tetragonal Li2YPO in P4/mmm was studied in r²SCAN, where its V_zz at the Li nucleus equals -0.35 ×10²¹ V/m², its asymmetry parameter η of the Li EFG tensor equals 0.17, its magnitude of C_Q(Li) equals 0.336 MHz, its Li NQR frequency ν_NQR (highest line) equals 0.169 MHz, its V_zz at the Y nucleus equals -8.16 ×10²¹ V/m² and its asymmetry parameter η of the Y EFG tensor equals 0.00.